MoSiC₂ in P4̄m2, +2% (001) biaxial strain by PBEsol => (001) out-of-plane strain -1.978 %
ordered Ba₀.₅Sr₀.₅TiO₃ in P4mm, -1.5% (001) biaxial strain by PBEsol => (001) out-of-plane strain 2.013 %
chalcopyrite In₀.₅Ga₀.₅P, -1.5% (001) biaxial strain by PBEsol => (001) out-of-plane strain 1.518 %
ordered Na₂S₀.₅Se₀.₅ in P4/mmm, -1% (001) biaxial strain by PBEsol => (001) out-of-plane strain 0.637 %
Y₂Sc₂InN₅ in I4/mmm, +1% (001) biaxial strain by PBE => (001) out-of-plane strain -0.604 %
Pb₄SnS₃Te₂ in I4mm, +1.5% (001) biaxial strain by LDA => (001) out-of-plane strain -0.405 %
ordered Mg₀.₅Zn₀.₅Te in P4̄m2, +3% (001) biaxial strain by PBEsol => (001) out-of-plane strain -3.721 %
stannite-type Cu₂FeSnSe₄, +0.5% (001) biaxial strain by PBEsol => (001) out-of-plane strain -0.681 %
NaCuO in I4/mmm, -1.2% (001) biaxial strain by PBE (remark: doubtful) => (001) out-of-plane strain 0.793 %
Cu₂In₂SnSb in P4̄m2, +4.5% (001) biaxial strain by PBEsol => (001) out-of-plane strain -3.535 %
CuAu-ordered In₀.₅Ga₀.₅Sb, -2% (001) biaxial strain by PBEsol => (001) out-of-plane strain 1.990 %
rutile SnO2 in P42/mnm, +1% biaxial strain in the (001) plane by PBE => (001) out-of-plane strain -0.658 %
InTe in I4/mcm, +3% biaxial strain in the (001) plane by PBEsol => (001) out-of-plane strain -1.523 %
ordered GaP₀.₄As₀.₄Sb₀.₂ in I4̄m2, +1.2% (001) biaxial strain by PBEsol => (001) out-of-plane strain -1.107 %
K2TaNbO6 in P4/mmm, -1% biaxial strain in the (001) plane by PBEsol => (001) out-of-plane strain 0.378 %
CrMn2GaN in P4/mmm, -1% biaxial strain in the (001) plane by LDA => (001) out-of-plane strain 0.524 %